According to r2SCAN + transition-state theory with r2SCAN vibrations, cubic cobalt monosilicide in P213 (0.2 at.% Co-rich) (remark: this method missed its lab check on diffusion in compounds; a lower path may exist) has an activation energy for net-transport (not tracer) diffusion of Co at 300 °C of 1.72 eV, a log₁₀(D / cm² s⁻¹) for net Co transport at 100 °C (non-tracer) of -28.8, a log₁₀(D / cm² s⁻¹) for net Co transport at 300 °C (non-tracer) of -20.6, a log₁₀(D / cm² s⁻¹) for net Co transport at 400 °C (non-tracer) of -18.4, a pre-exponential factor of the net-transport (not tracer) diffusion coefficient of Co of 3e-06 cm²/s and a ΔV* for Co diffusion (net transport, not tracer) of 1.13 atomic volumes.